Simulation summary

We ran r²SCAN on a Zr2PtAl3(11-20) slab (R-3m) and found that its electron work function is 4.21 eV.
We ran DD-RSH-CAM, as a correction to r²SCAN+rVV10 on a γ-copper monobromide(110) slab (F-43m) and found that its ionization energy (IE) calculated with the DD-RSH-CAM hybrid functional is 7.39 eV and its DD-RSH-CAM electron affinity is 3.60 eV.
We ran r²SCAN+U on a MgW2O6(210) slab (Pmn21) and found that its anion-site hydrogen adsorption energy ΔE_ads is -0.39 eV.
We ran r²SCAN on MgNbN2 (P63/mmc) and found that its shear elastic modulus is 152 GPa and its Young's modulus E is 374 GPa.
When Ba4SnRu3O12 (R-3m) is calculated with r²SCAN, the E_f is -2.14 eV per atom.
We ran RPBE on the (10-10) surface of Ti2Fe3Ir (P63/mmc) (slab: large) and found that its E_ads(O) from RPBE is -2.559 eV.
When Sr2Nb8O11 (I4/mmm) is calculated with GGA-PBEsol, the density ρ is 6.64 g/cc and the DOS(E_F) is 0.40 per eV per atom.
We ran r²SCAN+rVV10 on NaCrSe2 (R-3m) and found that its elongation of the crystal's equilibrium form is 1, its Wulff shape flatness is 1.03, its dominant facet family's share of the equilibrium crystal shape (ECS) area is 82 %, its ⟨γ⟩_Wulff is 0.61 J/m^2, its formation energy of a 5 nm nanoparticle is -0.994 eV per atom and its sphericity of the Wulff shape is 0.845.